Computed values

LAK predicts that ordered KSnAs₀.₅Sb₀.₂₅P₀.₂₅ (Cm) (keeping the K₄Pb₄As₂SbP lattice) has a calculated electronic band gap of 0.50 eV.

LDA gives ordered Mg₀.₂₅Hg₀.₇₅S₀.₅Te₀.₂₅Se₀.₂₅ (Pm) a calculated electronic band gap of 0.00 eV.

HSE06 gives BaLi4Sb2 (R-3m) (+6.75% shear strain between [0001] and [11-20]) a calculated electronic band gap of 0.90 eV.

r²SCAN predicts that Pd₂Ga (C2/m) has a calculated electronic band gap of 0.00 eV.

PBEsol predicts that Au₃TaSe₄ (Imm2) has a calculated electronic band gap of 0.00 eV.

PBEsol gives Rh₂Pt₃ (R3̄m) a calculated electronic band gap of 0.00 eV.

r²SCAN gives MoCr₂Ge (Ama2) (at p = 3 GPa) a calculated electronic band gap of 0.00 eV.

OFR2 gives MnS₆F₂ (C2/m) (-1.2% biaxial strain parallel to (010)) a calculated electronic band gap of 1.05 eV.

sX-LDA gives P (P4₂/mnm) a calculated electronic band gap of 0.00 eV. Experiment gives P (A17, Cmce) a band gap of 0.3 eV.

HSE06 predicts that SbAl4N2As3 (I-4m2) has a calculated electronic band gap of 0.00 eV.

AM05 gives Ba₅Ga₅Cd (P6̄m2) a calculated electronic band gap of 0.00 eV.

PBEsol predicts that Ti₃SiGe (Cmcm) has a calculated electronic band gap of 0.00 eV.